| crystal | method | valence band step from MoSe$_{2}$ to Ge$_{2}$ON$_{2}$ [eV] | conduction band step from MoSe$_{2}$ to Ge$_{2}$ON$_{2}$ [eV] |
|---|---|---|---|
| Ge$_{2}$ON$_{2}$(100)/MoSe$_{2}$(0001) | r2SCAN+rVV10 with HSE06 band edges | -2.19 | 0.866 |